DFT results

r²SCAN+rVV10 predicts that K$_{3}$PS$_{4}$ [Pnma] has an elastic stiffness constant C$_{11}$ of 38.8 GPa, an elastic stiffness constant C$_{12}$ of 18.3 GPa, an elastic stiffness constant C$_{13}$ of 12.9 GPa, an elastic stiffness constant C$_{22}$ of 35.2 GPa, an elastic stiffness constant C$_{23}$ of 13.8 GPa and an elastic stiffness constant C$_{33}$ of 36.6 GPa.